First-principles data

We ran DFT-LDA on MgPb2Se4Zn (P-42m) and found that its electron effective mass is 0.28 mₑ.
We ran HSE06 hybrid DFT on Zn2SiSeS3 (P1) and found that its electron effective mass is 0.24 mₑ.